Calculated properties

formula  symmetry  system  functional  remark  result
PbSn₂Se₂Te  P3m1  point defect Ga(Sn) (next to 3 Se and 3 Te), 1-in-8 replacement  DFT (r2SCAN)  -  a 4.324 angstrom; ΔV/V (per-atom volumes) -2.391 %
Cu₂SnS₂Se(110)  Cmc2₁  slab thickness = 5.8 Å  r²SCAN+SOC  -  electron affinity χ 4.40 eV
V8AlGe2  C2/m  (110) surface, 7.9 Å film  DFT (r2SCAN)  -  surface energy σ 2.72 J/m2
Rh₂Si  Pnma  -  DFT (PBEsol)  -  D(E) averaged from about 0.4 eV below to about 0.4 eV above E_F 0.649 states/eV per atom
Y₄AsPSe₂  P2/m  -  DFT (r2SCAN)  -  a 7.032 angstrom; unit cell dimension b 4.057 angstrom; unit cell dimension c 7.104 angstrom
Zn₂In₃  P6₃/mmc  point defect Al(In) (10-fold site), 1-in-18 replacement  DFT (PBEsol)  -  substitutional energy 0.23 eV
thortveitite-type In₂Si₂O₇  -  -  DFT-LDA  -  theoretical largest E_g near the Fermi energy 2.846 eV; theoretical energy separation between the highest filled and lowest empty states 2.846 eV
La₂GaAl₂Si₃  Pm  -  PET-MAD-S 1.6 (machine-learned potential)  -  Voigt–Reuss–Hill shear modulus 44.83 GPa; VRH-averaged elastic modulus E 108.3 GPa; highest zone-center phonon frequency of the computed cell 328.4 1/cm; alloy formation enthalpy from the Amm2 parent compounds La₂GaAl₅ and La₂GaSi₅ -34.77 meV per atom; Poisson's ratio (Hill) 0.208; longitudinal acoustic velocity (polycrystalline average) 4.986 km/s
ordered Sn₀.₅Ge₀.₅S₀.₅Se₀.₅  P2₁/m  -  rev-vdW-DF2  -  theoretical minimum direct band gap 0.918 eV
TaNbC(11-20)  P3m1  slab thickness = 7.8 Å  MS-B86bl  doubtful: it includes the strain energy of another functional's geometry  surface energy σ 3.31 J/m2
RuPd₂NiGe₂(001)  P4₂/nmc  slab thickness = 6.4 Å  DFT (PBEsol)  -  theoretical band gap 0.00 eV
Au₄Ag₄Sn(110)  I4/mmm  slab thickness = 12.6 Å  HSE12s  -  theoretical band gap 0.00 eV
BaPdGe2  R-3m  (11-20) surface, 8.6 Å film  DFT (r2SCAN)  -  vacuum work function 3.21 eV
RuRh₂Co(11-20)  R-3m  slab thickness = 6.6 Å  DFT (PBEsol)  -  surface energy σ 2.88 J/m2
Ca₃Pd₂Au₇(100)  C2/m  slab thickness = 13.5 Å  MS0  -  vacuum work function 3.86 eV
HfNbSn₂S₈  Pm  2D sheet, layer number N = 1  r²SCAN+SOC  doubtful: it includes the strain energy of another functional's geometry  enthalpy of formation -0.95 eV atom⁻¹